First-principles data

Sc5P4S in I4/mmm; r2SCAN; mean density of states in a window of roughly ±0.2 eV centred on EF 0.190 states/eV per atom
Ti2Ta2Cr2C3 in C2/m; optB88-vdW (remark: doubtful: it includes the strain energy of another functional's geometry); enthalpy of formation -0.50 eV atom⁻¹